Simulation summary

We ran DFT (PBEsol) on LiLaTe2 (P3m1) (lattice fixed to that of LiYTe2) and found that its mean nearest-neighbor separation is 2.760 Å and its average La-site bond length (6 nearest neighbors) is 3.140 Å. When K2CuAuO4 (Amm2) (lattice fixed to that of Rb2CuAuO4) is calculated with HSE06 hybrid DFT, the mean nearest-neighbor separation is 2.083 Å and the avg. 1NN shell distance (K site) is 3.061 Å. When LaAu4ZnIn (I-4m2) (lattice fixed to that of SrAu4ZnIn) is calculated with DFT (PBEsol), the mean nearest-neighbor separation is 2.806 Å and the average La-site bond length (20 nearest neighbors) is 3.478 Å. When ZrPt8 (I4/mmm) (lattice fixed to that of WPt8) is calculated with r2SCAN meta-GGA, the mean nearest-neighbor separation is 2.771 Å and the average Zr-site bond length (12 nearest neighbors) is 2.774 Å. We ran r2SCAN meta-GGA on AuCoP (P4/nmm) (lattice fixed to that of RhCoP) and found that its mean nearest-neighbor separation is 2.218 Å and its avg. 1NN shell distance (Au site) is 2.355 Å. We ran r2SCAN meta-GGA on Hf2Ti2CN3 (Pmmm) (lattice fixed to that of Hf2Zr2CN3) and found that its mean nearest-neighbor separation is 2.259 Å and its average Ti-site bond length (6 nearest neighbors) is 2.296 Å. We ran r2SCAN meta-GGA on ScHf2Cu3 (P4/mmm) (lattice fixed to that of ScHf2Rh3) and found that its mean nearest-neighbor separation is 2.793 Å and its average Cu-site bond length (14 nearest neighbors) is 2.997 Å. When AuAlSe2 (I-42d) (on the lattice of AgAlSe2) is calculated with r2SCAN meta-GGA, the mean nearest-neighbor separation is 2.472 Å and the average Au-site bond length (4 nearest neighbors) is 2.642 Å. We ran r2SCAN meta-GGA on Al5N2As3 (I-4m2) (on the lattice of Ga5N2As3) and found that its mean nearest-neighbor separation is 2.223 Å and its avg. 1NN shell distance (Al site) is 2.227 Å. When La2Co2PbSi (P4mm) (on the lattice of La2Co2GeSi) is calculated with r2SCAN meta-GGA, the mean nearest-neighbor separation is 2.578 Å and the average Pb-site bond length (4 nearest neighbors) is 2.591 Å. When SrZn2PtGe (I4mm) (lattice fixed to that of SrMg2PtGe) is calculated with r2SCAN meta-GGA, the mean nearest-neighbor separation is 2.780 Å and the average Zn-site bond length (8 nearest neighbors) is 2.929 Å. When RhBiSe (P213) (lattice fixed to that of RhSbSe) is calculated with r2SCAN meta-GGA, the mean nearest-neighbor separation is 2.557 Å and the average Bi-site bond length (4 nearest neighbors) is 2.670 Å. We ran DFT (PBEsol) on Lu3AlC (Pm-3m) (on the lattice of Y3AlC) and found that its mean nearest-neighbor separation is 2.619 Å and its average Lu-site bond length (2 nearest neighbors) is 2.419 Å. When ordered In0.6Al0.4As0.6Sb0.4 (R3m) ((10-10) biaxial strain, ε∥ = +3%, ε⊥ = 0) is calculated with r2SCAN meta-GGA, the mean nearest-neighbor separation is 2.647 Å, the shortest center-to-vertex distance in the As coordination polyhedron is 2.508 Å and the longest center-to-vertex distance in the As coordination polyhedron is 2.724 Å. When NiCuZnAl (F-43m) (on the lattice of PdCuZnAl) is calculated with r2SCAN meta-GGA, the mean nearest-neighbor separation is 2.595 Å and the average Ni-site bond length (8 nearest neighbors) is 2.595 Å. We ran r2SCAN meta-GGA on Sn6S5Se (P-3m1) (lattice fixed to that of Pb6S5Se) and found that its mean nearest-neighbor separation is 2.998 Å and its average Sn-site bond length (6 nearest neighbors) is 3.004 Å. We ran DFT (PBEsol) on TaPd2 (Cmcm) ((001) biaxial strain, ε∥ = +1.6%, ε⊥ = 0) and found that its mean nearest-neighbor separation is 2.721 Å, its shortest center-to-vertex distance in the Ta coordination polyhedron is 2.721 Å and its longest center-to-vertex distance in the Ta coordination polyhedron is 2.867 Å. When Li3NbS3Te (R3m) ((0001) biaxial strain, ε∥ = +2%, ε⊥ = 0) is calculated with r2SCAN meta-GGA, the mean nearest-neighbor separation is 2.398 Å, the shortest center-to-vertex distance in the Te coordination polyhedron is 2.618 Å and the longest center-to-vertex distance in the Te coordination polyhedron is 2.952 Å. When Hf2TaSe4Te2 (P3m1) (+1% strain along [1-100], no Poisson relaxation) is calculated with r²SCAN+D3(BJ), the mean nearest-neighbor separation is 2.689 Å, the shortest center-to-vertex distance in the Hf coordination polyhedron is 2.640 Å and the longest center-to-vertex distance in the Hf coordination polyhedron is 2.871 Å. When monoclinic Y2O3 (C2/m) ([100]–[010] shear strain: +1.12%) is calculated with r2SCAN meta-GGA, the mean nearest-neighbor separation is 2.233 Å, the shortest center-to-vertex distance in the Y coordination polyhedron is 2.186 Å and the longest center-to-vertex distance in the Y coordination polyhedron is 2.710 Å. When GeBi2Te4 (R-3m) (-1.5% uniaxial strain along [0001], other dimensions held) is calculated with r²SCAN+rVV10, the mean nearest-neighbor separation is 3.022 Å, the shortest center-to-vertex distance in the Bi coordination polyhedron is 3.046 Å and the longest center-to-vertex distance in the Bi coordination polyhedron is 3.248 Å. When ScNaSSe (R3m) (lattice fixed to that of ScAgSSe) is calculated with r2SCAN meta-GGA, the mean nearest-neighbor separation is 2.574 Å and the average Na-site bond length (4 nearest neighbors) is 2.701 Å. When Li6NBr3 (P-3m1) (on the lattice of Li6NCl3) is calculated with HSE06 hybrid DFT, the mean nearest-neighbor separation is 2.244 Å and the average Br-site bond length (6 nearest neighbors) is 2.551 Å. When Si4C3Ge (P-43m) ((001) biaxial strain, ε∥ = +3%, ε⊥ = 0) is calculated with r2SCAN meta-GGA, the mean nearest-neighbor separation is 2.033 Å, the shortest center-to-vertex distance in the Ge coordination polyhedron is 2.230 Å and the longest center-to-vertex distance in the Ge coordination polyhedron is 2.230 Å. When TiTaCN (P31m) (lattice fixed to that of VTaCN) is calculated with r2SCAN meta-GGA, the mean nearest-neighbor separation is 2.046 Å and the avg. 1NN shell distance (Ti site) is 2.090 Å. We ran r2SCAN meta-GGA on Cd3STe2 (Cmc21) (on the lattice of Hg3STe2) and found that its mean nearest-neighbor separation is 2.662 Å and its average Cd-site bond length (4 nearest neighbors) is 2.757 Å. We ran r2SCAN meta-GGA on Mg2C3 (Pnnm) ([001]–[010] shear strain: +4.5%) and found that its mean nearest-neighbor separation is 1.671 Å, its shortest center-to-vertex distance in the C coordination polyhedron is 1.323 Å and its longest center-to-vertex distance in the C coordination polyhedron is 1.323 Å. We ran r2SCAN meta-GGA on Ru2ZnAl3 (Cmmm) (lattice fixed to that of Ru2AuAl3) and found that its mean nearest-neighbor separation is 2.579 Å and its average Zn-site bond length (14 nearest neighbors) is 2.810 Å. We ran r2SCAN meta-GGA on CsGaAsH (P3m1) (lattice fixed to that of CsGaPH) and found that its mean nearest-neighbor separation is 2.101 Å and its average As-site bond length (3 nearest neighbors) is 2.447 Å. We ran r2SCAN meta-GGA on Ga2SiTe (I-42d) (+2% strain along [001], no Poisson relaxation) and found that its mean nearest-neighbor separation is 2.502 Å, its shortest center-to-vertex distance in the Ga coordination polyhedron is 2.416 Å and its longest center-to-vertex distance in the Ga coordination polyhedron is 2.416 Å. We ran r2SCAN meta-GGA on In2MnCdF6 (Fm-3m) (lattice fixed to that of In2MnZnF6) and found that its mean nearest-neighbor separation is 2.221 Å and its average Cd-site bond length (6 nearest neighbors) is 2.151 Å. When SrTiN2 (R-3m) (lattice fixed to that of SrHfN2) is calculated with DFT (PBEsol), the mean nearest-neighbor separation is 2.321 Å and the average Ti-site bond length (6 nearest neighbors) is 2.212 Å.